Simulation summary

We ran r²SCAN+rVV10 on a cubic ZnS (100)/cubic AlP (100) heterostructure, coincidence cell 2 (remark: this method missed its lab check) and found that its Ec(ZnS) - Ec(AlP) is 0.76 eV.